Calculated properties

Within optB88-vdW//rev-vdW-DF2, CH3CH2I(ads) → CH3CHI(ads) + H(ads) on Mo(110) at a Br precoverage of 5.3 nm⁻² (simulation cell of 1.12 nm² in the surface plane) (remark: not checked against measurements; an adsorbed state may be short-lived) is found to have a reaction energy for separately adsorbed reactants and products of 2.12 eV.

The ligand transfer F* + SiCl4 → Cl* + SiFCl3, which hands Cl to a top Sc atom (originally bonded to 6 F) on ScF3 (100) facet at its site of sixfold coordination (lateral cell area of 1.62 nm²) was studied in r2SCAN+rVV10, where its ZPE correction to E_a (from the adsorbed state) equals 0.00 eV, its ZPVE correction to the saddle-point energy relative to isolated reactants equals 0.02 eV, its change in zero-point energy on adsorption, before reaction equals 0.02 eV and its zero-point energy correction to the reaction energy, from separated reactants to separated products equals 0.02 eV.

F on O's site next to Hf on Al's site in θ-Al2O3 in C2/m (charge -1, spin 1/2, on the O site with 3 Al at a mean 1.83 Å and the Al site with 6 O at a mean 1.93 Å, about C1 symmetry, nucleus: Al with 5 O at 1.85 to 2.03 Å, 2.86 Å from the atom with the most spin) was studied in PBEsol on HSE06 geometries (remark: the isotropic part lacks core polarization), where its ²⁷Al isotropic hyperfine coupling constant equals 248 MHz and its ²⁷Al dipolar hyperfine coupling b (A_∥ = a_iso + 2b) equals 13.1 MHz.

Within r2SCAN, vacancy-assisted rhodium migration in cubic aluminum in Fm-3m (substituting for Al, as a complex with a vacant Al site) (remark: not checked against measurements) is found to have an activation energy for migration in three dimensions of 1.55 eV, a highest saddle-point energy for solute jumps, relative to the most stable solute–vacancy pair of 1.55 eV and an impurity–vacancy binding energy (positive if attractive) of 0.02 eV.

Within HSE06, a Ni_B center in c-boron nitride (charge +1, spin 1, about Cs symmetry, nucleus: B with 4 N at 1.53 to 1.57 Å, 2.61 Å from the atom with the most spin, mean of 2 alike) is found to have a C_Q(¹¹B) of -0.26 MHz, a quadrupole asymmetry parameter of 0.19, a Voronoi spin population of the atom of 0.003 electrons, a l = 0 projected spin population in the atom's PAW sphere of -0.001 electrons and an atomic p spin population ρ_p (PAW sphere) of -0.003 electrons.

the gas-phase abstraction Ru(C6H6)(chd) + O → Ru(cyclo[CH2CHCHCHCHCH])(C6H6) + OH (chd: 1,3-cyclohexadiene) was studied in ωB97X-D3(BJ), where its Hirshfeld charge of Ru in the first product equals 0.29 e, its d(O–H) of the new bond in the second product equals 0.98 Å, its Mayer bond index for the O-H bond formed in the second product equals 0.99 and its Hirshfeld atomic charge of O in the second reaction product equals -0.17 e.

Within HSE06, the N_O–Y_Ti complex in anatase titanium dioxide (charge +1, spin 1/2, about Cs symmetry, nucleus: Y with 5 O at 2.12 to 2.26 Å and 1 N at 2.42 Å, part of the defect, 2.42 Å from the atom with the most spin) (remark: the isotropic part lacks core polarization) is found to have a ⁸⁹Y isotropic hyperfine coupling constant of 4.30 MHz and an anisotropic ⁸⁹Y hyperfine parameter b (A∥ = a + 2b) of -0.55 MHz.

Within r2SCAN-D4//ωB97X-D3(BJ), the product complex of the gas-phase protolysis Sc(Me-amd)3 + HCl → Sc(Me-amd)2Cl + HMe-amd (singlet; HMe-amd: N,N'-dimethylacetamidine, Me-amd: N,N'-dimethylacetamidinate) (remark: not checked against measurements) is found to have a relative enthalpy at 298 K (vs. separated reactants) of -151.4 kJ mol⁻¹.

Within r2SCAN, cubic gallium nitride in F-43m (fully relaxed (111)[11-2] shear deformation) is found to have a strain normal to the shear plane at 21% shear strain of -0.6 %, a strain normal to the shear plane at 24.5% shear strain of -0.9 %, a strain normal to the shear plane at 28% shear strain of -1.2 %, a strain normal to the shear plane at 31.5% shear strain of -1.6 %, a strain normal to the shear plane at 35% shear strain of -1.9 % and a strain normal to the shear plane at 38.5% shear strain of -2.2 %.

An O atom (bonded to 2 Ga and 1 Zn; 2.49 Å from the defect) at interstitial H (charge -1; as H on metal; nearest metals Ga at 1.5 Å, Zn at 2.1 Å, Ga at 2.7 Å, Zn at 2.9 Å and Ga at 3.1 Å) in amorphous gallium zinc oxide with an atomic Ga:Zn ratio of 1:1 was studied in r2SCAN (remark: such values missed their lab check; a learned potential made the glass; usually not the lowest form at this charge), where its ¹⁷O C_Q equals 5.19 MHz and its η (EFG) equals 0.66.

A Ga atom (bonded to 4 O; 3.41 Å from the defect) at interstitial H (charge +1; as a hydroxyl; nearest metals Ga at 2.4 Å, In at 2.6 Å, Ga at 2.7 Å, Ga at 2.7 Å and In at 3.2 Å) in amorphous mixed oxide of indium, gallium and zinc in the atomic proportions 3:2:1 was studied in LAK on r2SCAN geometries (remark: such values missed their lab check; a learned potential made the glass; the sign means little, as η is near 1), where its C_Q (e²qQ/h) of ⁷¹Ga equals -23.2 MHz.

Within r2SCAN on r2SCAN+rVV10 geometries, a surface Ga atom (bonded to H and 3 O; 0.2 Å below the adsorbate-free surface's top heavy atom) beside reacted B2H6 (split into B2H5 (on O) and H (on Ga)) on bare (010) face of beta-Ga2O3 (θ = 0.73 nm⁻²) (remark: the surface is metastable, as it has a lower form; other products may be lower) is found to have a Ga Bader charge (ground state) of 1.61 e and a Bader charge on core-ionised Ga, counting the hole's positive charge of 1.99 e.

Within r2SCAN, PtAl2 in Fm-3m (fluorite-type structure, in shear on (110) along [1-10], other stresses relaxed) (remark: past the first instability in r2SCAN) is found to have a strain normal to the shear plane at 35% shear strain of 3.3 %, a strain normal to the shear plane at 38.5% shear strain of 3.9 %, a strain normal to the shear plane at 42% shear strain of 4.9 % and a strain normal to the shear plane at 42.9% shear strain of 5.4 %.

A Ga atom (bonded to 4 O; 3.62 Å from the defect) at an O vacancy holding one H (charge +1; as H on metal; the missing O was bonded to 4 In; nearest metals In at 2.2 Å, In at 2.2 Å, In at 2.5 Å, In at 2.6 Å and Ga at 3.6 Å) in amorphous In-Ga oxide (In:Ga = 2:1) was studied in r2SCAN (remark: such values missed their lab check; a learned potential made the glass), where its C_Q (e²qQ/h) of ⁷¹Ga equals 21.1 MHz and its η (EFG) equals 0.14.

Interstitial phosphorus (P_i) diffusion in orthorhombic titanium disilicide in Fddd (at rest P takes a site of Si and pushes that atom out, with a the shortest axis and c the longest, at the highest saddle for diffusion along [100], P next to 4 Si and 5 Ti, host Si displaced off the lattice sites) was studied in r2SCAN, where its P Bader charge equals -1.41 e and its Bader atomic volume of phosphorus equals 17.6 Å^3.

W randomly substituted for Ni in cubic nickel disilicide in Fm-3m (concentration 36% on the nickel sublattice, 12.1 per 100 sites overall) was studied in PBEsol (remark: many defects may have changed form on relaxing; a cell changed shape, which a film might not allow; not fully relaxed), where its root-mean-square displacement of atoms from their ideal lattice positions equals 0.36 Å and its greatest principal strain in any simulation cell with respect to the perfect crystal of equal volume, uncertain by ≤2 points equals 4.0 %.

An O atom (bonded to C) of intact adsorbed CO on clean Ge(100)-p(2×2) with buckled dimers (θ = 0.78 nm⁻²) was studied in r2SCAN on r2SCAN+rVV10 geometries, where its O Bader charge (ground state) equals -1.09 e.

Within r2SCAN, a Zr_i center in zincblende indium phosphide (in the lowest-energy configuration along its migration path) (remark: this method missed its lab check) is found to have a relaxation volume for q = +4, E_F at the VBM of 38.7 Å^3 and a relaxation volume (charge state +4, electron reservoir at the CBM) of 93.5 Å^3.

An Au_Sn center in rutile tin dioxide (total spin moment of 1 μB in the 0 charge state and 2 μB in the -1 charge state) was studied in r2SCAN (remark: the spin is unsure; one charge would lose its carrier to a band; from an extrapolated curve; such barriers missed their lab check, and real ones can be far lower), where its Marcus barrier for electron capture in charge state 0 equals 0.25 eV, its classical thermal barrier for hole capture from the 1D configuration-coordinate model, starting charge state -1 equals 0.35 eV and its hole capture barrier from Marcus theory (initial charge state -1) equals 0.25 eV.

Within LAK on r2SCAN geometries, a Zn atom (with a share of the trapped electrons; neighbours O at 1.93, 1.95 and 2.47 Å; nearest metal Zn at 2.51 Å; 1.41 Å from the defect) at an O vacancy (charge 0; the missing O was bonded to 1 Ga and 3 Zn; nearest metals Zn at 1.4 Å, Zn at 1.8 Å, Zn at 1.8 Å, Ga at 3.2 Å and Zn at 3.2 Å) in amorphous gallium zinc oxide with an atomic Ga:Zn ratio of 1:2 (remark: such values missed their lab check; a learned potential made the glass; includes a lasting rearrangement of the glass) is found to have a ⁶⁷Zn C_Q of 38.8 MHz and a η (EFG) of 0.43.

gaseous RhCp(SMe2) (name: (cyclopentadienyl)(dimethyl sulfide)rhodium) was studied in binary-encounter-Bethe (BEB) theory on G0W0 levels//ωB97X-D3(BJ) (remark: not checked against measurements; a ground state's spin is unsure), where its peak total electron-impact ionisation cross-section equals 32.2 Å² and its position of the maximum in the electron ionisation cross-section equals 68 eV.

Within r2SCAN-D4/SMD//B3LYP-D4 with no outer waters, the aqueous conversion of [Ru(NO3)2(H2O)4] (octahedral, singlet, ligand bound by 2 O) to [Ru(NO3)2(H2O)3] (octahedral, singlet, ligand bound by 3 O) (balanced by liquid water; ligand, in any protonation state: nitrate) (remark: not checked against measurements) is found to have a standard Gibbs energy change at 25 °C of 12.3 kJ mol⁻¹.

Within ωB97M-V/SMD//B3LYP-D4 with no outer waters, aqueous-phase [Fe(C2H3O2)3(H2O)3] (octahedral, sextet, ligand bound by 3 carboxyl O; ligand, in any protonation state: acetate) is found to have an IAO charge on Fe of 1.93 e, a mean intrinsic atomic orbital charge per acetate ligand of -0.66 e, a mean IAO charge of the aqua ligands of 0.02 e, a highest IAO charge on any H atom of 0.431 e and a N_α − N_β on Fe of 4.35.

Cl on O's site next to Sr on Zr's site in monoclinic ZrO2 in P21/c (charge -2, spin 1/2, on the O site with 3 Zr at a mean 2.09 Å, about C1 symmetry, nucleus: Sr with 6 O at 2.28 to 2.52 Å and 1 Cl at 2.74 Å, part of the defect, 3.64 Å from the atom with the most spin) was studied in PBEsol on HSE06 geometries, where its ⁸⁷Sr quadrupolar coupling constant C_Q equals 54.4 MHz and its Voronoi spin population of the atom equals 0.001 electrons.